DFT results

Task: estimate the HSE06-D3(BJ)//r2SCAN+rVV10 result for the reaction SnCl4(g) + H* → SnCl3* + HCl(g) (exchange with a surface group; the two bonds swap partners) at a surface Si atom on hydrogen-terminated Si(111) surface (cell area 1.15 nm²) (remark: not checked against measurements; other bonds change too).
Answer: activation energy E$_{a}$ measured from the adsorbed state 1.73 eV, energy of the transition state with respect to the infinitely separated reactants 1.24 eV, reverse barrier from the adsorbed products 2.06 eV and overall E$_{a}$ (max. rise from any state to a later state, incl. desorption) 1.74 eV

Task: estimate the HSE06-D3(BJ)//r2SCAN+rVV10 result for the reaction SiH3CH3(g) → SiH2CH3* + H* (dissociative adsorption) at the two atoms of one dimer (bare Ge and bare Ge) on otherwise H-terminated Si(001)-(2×1) (2.36 nm² supercell) (remark: r2SCAN+rVV10 missed its lab check on barriers).
Answer: E$_{a}$ from the adsorbed state 0.55 eV, TS energy vs. separated reactants 0.00 eV, activation energy for the back reaction 1.99 eV and overall activation energy, largest rise from any state to a later one 0.55 eV